VSeSH (space group Pm, #6) was studied in optB88-vdW, where its E_mix (ref. VSe2H and VS2H, both R3m) equals 0.867 meV/atom.